First-principles data

AlN:Tl (P63mc, [Tl] = 1.3×10²¹ cm⁻³, 2.78% of Al sites) (periodically repeated neutral dopants, lattice constants fixed at the undoped r2SCAN values, no SOC) was studied in LAK on r2SCAN geometries (remark: not checked against measurements), where its calculated mean energy of the impurity band in the gap (above the valence band edge) equals 4.70 eV, its calculated bottom of the impurity band in the gap (above the valence band edge) equals 4.40 eV, its calculated top of the impurity band in the gap (above the valence band edge) equals 4.82 eV, its filling of the impurity band in the gap equals 0.0 %, its share on Tl of the impurity band in the gap equals 40 % and its share on Tl's neighbors of the impurity band in the gap equals 44 %.
ZnO:Ta (P63mc, [Ta] = 2.6×10²¹ cm⁻³, 6.25% of Zn sites) (neutral dopants repeated periodically, r2SCAN lattice constants of the undoped host, site symmetry 1, SOC neglected) was studied in TASK on r2SCAN geometries (remark: not checked against measurements; the host is distorted throughout the cell; another form is close in energy, and other methods may prefer it; its carriers are neither clearly free nor bound), where its calculated mean energy of the impurity band in the gap (above the valence band edge) equals 1.75 eV, its calculated bottom of the impurity band in the gap (above the valence band edge) equals 1.02 eV, its calculated top of the impurity band in the gap (above the valence band edge) equals 2.00 eV, its filling of the impurity band in the gap equals 100 %, its share on Ta of the impurity band in the gap equals 4 % and its share on Ta's neighbors of the impurity band in the gap equals 2 %.
Within TASK on r2SCAN geometries, In<sub>2</sub>O<sub>3</sub> in the Ia-3 structure with 1.04% substitution of O by S (4.8×10²⁰ cm⁻³) (periodically repeated neutral dopants, lattice constants fixed at the undoped r2SCAN values, no SOC) (remark: not checked against measurements) is found to have a calculated mean energy of the impurity band in the gap (above the valence band edge) of 0.34 eV, a calculated bottom of the impurity band in the gap (above the valence band edge) of 0.24 eV, a calculated top of the impurity band in the gap (above the valence band edge) of 0.44 eV, a filling of the impurity band in the gap of 100 %, a share on S of the impurity band in the gap of 23 % and a share on S's neighbors of the impurity band in the gap of 7 %.
Within DFT (r2SCAN), SiGe (F-43m) with 6.25% of the Si atoms replaced by O (1.5×10²¹ cm⁻³) (ordered alloy, periodic array of neutral dopants, at the undoped r2SCAN lattice, site symmetry mm2, no spin-orbit coupling) (remark: not checked against measurements; the host is distorted throughout the cell; another form is close in energy, and other methods may prefer it; its carriers are neither clearly free nor bound) is found to have a calculated mean energy of the impurity band in the gap (above the valence band edge) of 0.63 eV, a calculated bottom of the impurity band in the gap (above the valence band edge) of 0.37 eV, a calculated top of the impurity band in the gap (above the valence band edge) of 0.99 eV, a filling of the impurity band in the gap of 0.0 %, a share on O of the impurity band in the gap of 6 % and a share on O's neighbors of the impurity band in the gap of 47 %.